{"compound": "GeSi3", "space_group": "P3m1", "method": "HSE06", "calculated E_gap [eV]": 0.99}
{"compound": "Hf2Mo2C3", "space_group": "R3m", "system": "+3% biaxial strain in the (11-20) plane, other dimensions held", "method": "PBE", "N(E) within ~0.2 eV of EF [states/eV per atom]": 0.614, "strain-induced change in total energy [meV per atom]": 33.52, "⟨σ∥⟩ (tension positive) [GPa]": 12.90}
{"compound": "NaCr11O17", "space_group": "R3m", "method": "r2SCAN", "net magnetic moment μ [μ_B/atom]": 1.14}
{"compound": "Zr2SiGe", "space_group": "Immm", "method": "PET-OMAD-S (machine-learned potential)", "volume [Å³ per atom]": 18.0}
{"compound": "GaS", "system": "free-standing 2D crystal, uniaxial ε = +1.6% along the shortest lattice translation", "method": "HSE06@PBE", "VBM depth below vacuum [eV]": 6.73}
{"compound": "Ti3VSi4", "space_group": "Pmmm", "method": "PET-OMat-S (machine-learned potential)", "B0 [GPa]": 139}
{"compound": "Ni4SiGe3", "space_group": "Pm", "system": "(100) biaxial strain, ε = -2.4%", "method": "PBEsol", "volume [Å³ per atom]": 12.5}
{"compound": "KNiSiO4", "space_group": "P63", "method": "PBE+U", "volume [Å³ per atom]": 15.4}
{"compound": "TaMo2CrN4", "space_group": "P3m1", "system": "at 9 GPa", "method": "PBEsol", "remark": "doubtful", "unit cell dimension a [Å]": 2.815, "c [Å]": 10.94, "crystal density [g/cm^3]": 10.64, "average nearest-neighbor distance [Å]": 2.107, "distance from molybdenum to the closest atom in its first coordination shell [Å]": 2.116, "longest Mo–neighbour distance in the first coordination sphere [Å]": 2.187}
{"compound": "Sn3Ge3Si4", "space_group": "Imm2", "system": "(001) biaxial strain, ε = +0.75%", "method": "PBE", "longest Ge–neighbour distance in the first coordination sphere [Å]": 2.647, "strain along the (001) plane normal [%]": -0.623}
{"compound": "NaKHgTe2", "space_group": "P-4m2", "method": "PBE+D3(BJ)", "formation energy from the elements [eV per atom]": -0.41}
{"compound": "ZrPtS2Se2", "system": "free-standing 2D crystal", "method": "PBEsol", "VBM depth below vacuum [eV]": 5.41}
{"compound": "SnSi3", "space_group": "Fmm2", "method": "LDA", "remark": "without LO-TO splitting", "top zone-centre optical mode [cm⁻¹]": 486}
{"compound": "Hf4ZrCN4", "space_group": "R3m", "system": "(0001) biaxial strain, ε = +2%", "method": "PBE", "unit cell dimension a [Å]": 3.299, "c [Å]": 38.99, "crystal density [g/cm^3]": 11.84, "average nearest-neighbor distance [Å]": 2.293, "distance from nitrogen to the closest atom in its first coordination shell [Å]": 2.270, "longest N–neighbour distance in the first coordination sphere [Å]": 2.342}
{"compound": "C", "system": "free-standing 2D crystal", "method": "PBE", "work function φ [eV]": 4.25}
{"compound": "HfNb5N6", "space_group": "C2/m", "method": "MACE-MPA-0 (machine-learned potential)", "remark": "without LO-TO splitting", "top zone-centre optical mode [cm⁻¹]": 587}
{"compound": "Pb2Zn2S3Te", "space_group": "P3m1", "method": "PBE", "formation energy from the elements [eV per atom]": -0.45}
{"compound": "Ruddlesden-Popper Sr2TiO4", "space_group": "I4/mmm", "system": "+0.75% biaxial strain in the (100) plane", "method": "PBEsol", "calculated smallest direct gap [eV]": 2.150}
{"compound": "HfSi2C2Sn", "space_group": "Imm2", "system": "in the unit cell of GeSi2C2Sn", "method": "PBEsol", "N(E) within ~0.2 eV of EF [states/eV per atom]": 0.243}
{"compound": "AlSb", "system": "(001) biaxial strain, ε = +3%", "method": "GW (G0W0@PBE)", "calculated E_gap [eV]": 1.26, "experiment": "unstrained AlSb (zincblende, F-43m): band gap 1.6 eV (0 K)"}
{"compound": "GaAlP2", "space_group": "R3m", "system": "(0001) biaxial strain, ε = -1.5%", "method": "PBE", "unit cell dimension a [Å]": 3.825, "c [Å]": 19.59, "crystal density [g/cm^3]": 3.183, "average nearest-neighbor distance [Å]": 2.302, "distance from phosphorus to the closest atom in its first coordination shell [Å]": 2.225, "longest P–neighbour distance in the first coordination sphere [Å]": 2.383}
{"compound": "A15 V3Pb", "space_group": "Pm-3n", "system": "ε_[111] = +0.8%, uniaxial", "method": "LDA", "N(E) within ~0.2 eV of EF [states/eV per atom]": 1.323, "strain-induced change in total energy [meV per atom]": 0.113, "σ_uniaxial (tensile > 0) [GPa]": 0.408}
{"compound": "NbWCrN3", "space_group": "P3m1", "method": "MACE-MPA-0 (machine-learned potential)", "remark": "not the ground state", "B0 [GPa]": 340}
{"compound": "WMoN2", "space_group": "Pmm2", "system": "ε_[100] = +1%, uniaxial", "method": "LDA", "remark": "doubtful: the average over energy may be far from the value at the Fermi level itself, and can even change the other way", "N(E) within ~0.2 eV of EF [states/eV per atom]": 0.525}